Calculated properties

Compound	Symmetry	Theory	Result
Ni5Ga2Sb	No. 139	r2SCAN	free-carrier plasma energy without interband screening 3.98 eV; lowest unscreened intraband plasma energy over electric-field directions 3.36 eV; energy of the lowest plasmon mode 17.25 eV; plasmonic FOM (−Re ε/Im ε) at 633 nm 0.47; absorptance averaged over the solar spectrum in the opaque limit 38 %; VLT (10 nm film) 34 %
Pd2AuAl2	Cmc21	r2SCAN	free-carrier plasma energy without interband screening 5.60 eV; lowest unscreened intraband plasma energy over electric-field directions 4.76 eV; energy of the lowest plasmon mode 16.89 eV; plasmonic FOM (−Re ε/Im ε) at 633 nm 0.48; absorptance averaged over the solar spectrum in the opaque limit 34 %; VLT (10 nm film) 37 %
Ti2Co3Ge	No. 194	r2SCAN	free-carrier plasma energy without interband screening 2.92 eV; lowest unscreened intraband plasma energy over electric-field directions 2.55 eV; energy of the lowest plasmon mode 20.32 eV; absorptance averaged over the solar spectrum in the opaque limit 38 %; VLT (10 nm film) 16 %; width of the hyperbolic region 0.00 eV
BaMg3	No. 225	r2SCAN	free-carrier plasma energy without interband screening 3.06 eV; energy of the lowest plasmon mode 9.59 eV; plasmonic FOM (−Re ε/Im ε) at 633 nm 0.20; absorptance averaged over the solar spectrum in the opaque limit 40 %; VLT (10 nm film) 23 %; ⟨ε_2^inter⟩ (800–2500 nm) 28
V3Cr4Mn	No. 123	r2SCAN	free-carrier plasma energy without interband screening 4.22 eV; lowest unscreened intraband plasma energy over electric-field directions 2.92 eV; energy of the lowest plasmon mode 11.73 eV; absorptance averaged over the solar spectrum in the opaque limit 45 %; VLT (10 nm film) 15 %; width of the hyperbolic region 0.00 eV
C15 NbCo2	-	r2SCAN	free-carrier plasma energy without interband screening 3.39 eV; energy of the lowest plasmon mode 17.23 eV; plasmonic FOM (−Re ε/Im ε) at 633 nm 0.05; absorptance averaged over the solar spectrum in the opaque limit 35 %; VLT (10 nm film) 18 %; ⟨ε_2^inter⟩ (800–2500 nm) 71
Ag15AuIn4	No. 123	r2SCAN	free-carrier plasma energy without interband screening 7.61 eV; lowest unscreened intraband plasma energy over electric-field directions 7.06 eV; plasmonic FOM (−Re ε/Im ε) at 633 nm 2.9; absorptance averaged over the solar spectrum in the opaque limit 14 %; VLT (10 nm film) 40 %; width of the hyperbolic region 0.00 eV
V2CuAl	I4/mmm	r2SCAN	free-carrier plasma energy without interband screening 3.68 eV; lowest unscreened intraband plasma energy over electric-field directions 3.34 eV; energy of the lowest plasmon mode 17.52 eV; absorptance averaged over the solar spectrum in the opaque limit 47 %; VLT (10 nm film) 16 %; width of the hyperbolic region 0.00 eV
MgW2Rh9	No. 123	r2SCAN	free-carrier plasma energy without interband screening 5.03 eV; lowest unscreened intraband plasma energy over electric-field directions 4.23 eV; absorptance averaged over the solar spectrum in the opaque limit 32 %; VLT (10 nm film) 8 %; width of the hyperbolic region 0.00 eV; ⟨ε_2^inter⟩ (800–2500 nm) 54
Ti4Sb2P	Pbam	r2SCAN	free-carrier plasma energy without interband screening 1.91 eV; lowest unscreened intraband plasma energy over electric-field directions 1.65 eV; energy of the lowest plasmon mode 17.92 eV; absorptance averaged over the solar spectrum in the opaque limit 49 %; VLT (10 nm film) 29 %; width of the hyperbolic region 0.00 eV
YSc3Au4	No. 166	r2SCAN	free-carrier plasma energy without interband screening 4.19 eV; lowest unscreened intraband plasma energy over electric-field directions 4.10 eV; energy of the lowest plasmon mode 11.96 eV; plasmonic FOM (−Re ε/Im ε) at 633 nm 0.54; absorptance averaged over the solar spectrum in the opaque limit 41 %; VLT (10 nm film) 56 %
Ca4Al2Sn5	No. 10	r2SCAN	free-carrier plasma energy without interband screening 3.25 eV; lowest unscreened intraband plasma energy over electric-field directions 2.88 eV; energy of the lowest plasmon mode 12.32 eV; plasmonic FOM (−Re ε/Im ε) at 633 nm 0.02; absorptance averaged over the solar spectrum in the opaque limit 47 %; VLT (10 nm film) 24 %